DFT results

DFT-PBEsol run on MnIrCoAl (space group F-43m) finished: frequency of the lowest Γ-point optical mode (negative values denote imaginary frequencies) = 192.1 cm^-1
rVV10 run on IrSnS4 (space group P2/m) finished: frequency of the lowest Γ-point optical mode (negative values denote imaginary frequencies) = 83.00 cm^-1